cubic Sr₂ClF₃ (space group Pn3̄m, #224)
functional: LDA
remark: doubtful: the cell and its end members may not have kept one structure
alloy formation enthalpy from the Fm3̄m parent compounds SrF₂ and SrCl₂: 219.5 meV atom⁻¹